{"compound": "MgNi4P3", "space_group": "P4/mmm", "method": "r²SCAN", "quadrupole coupling size (Ni) [MHz]": 12.6, "highest NQR line (Ni) [MHz]": 6.67}
{"compound": "ScCuAl4", "space_group": "Cmcm", "method": "r²SCAN", "quadrupole coupling size (Cu) [MHz]": 10.6, "highest NQR line (Cu) [MHz]": 5.30}
{"compound": "Pd4Cu3Bi", "space_group": "P4/mmm", "method": "r²SCAN", "quadrupole coupling size (Bi) [MHz]": 168, "highest NQR line (Bi) [MHz]": 28.0}
{"compound": "Zr3Mn2In3", "space_group": "P-62m", "method": "r²SCAN", "quadrupole coupling size (Mn) [MHz]": 10.3, "highest NQR line (Mn) [MHz]": 3.09, "field gradient Vzz (In) [×10²¹ V/m²]": -10.8, "field gradient's asymmetry (In)": 0.56, "quadrupole coupling size (In) [MHz]": 202, "highest NQR line (In) [MHz]": 32.7}
{"compound": "NiGeAs", "space_group": "Pmn21", "method": "r²SCAN", "quadrupole coupling size (Ge) [MHz]": 45.2, "highest NQR line (Ge) [MHz]": 7.28, "field gradient Vzz (As) [×10²¹ V/m²]": 14.4, "field gradient's asymmetry (As)": 0.39, "quadrupole coupling size (As) [MHz]": 108, "highest NQR line (As) [MHz]": 55.3}
{"compound": "Cs4VTe4", "space_group": "P42/nmc", "method": "r2SCAN+rVV10", "quadrupole coupling size (V) [MHz]": 6.97, "highest NQR line (V) [MHz]": 1.49, "field gradient Vzz (Te) [×10²¹ V/m²]": 9.73, "field gradient's asymmetry (Te)": 0.61}
{"compound": "ZrNbPd14", "space_group": "P4/mmm", "method": "r²SCAN", "quadrupole coupling size (Nb) [MHz]": 20.2, "highest NQR line (Nb) [MHz]": 3.37}
{"compound": "K2SrInCl5", "space_group": "Cmc21", "method": "r2SCAN+rVV10", "quadrupole coupling size (In) [MHz]": 97.8, "highest NQR line (In) [MHz]": 15.3}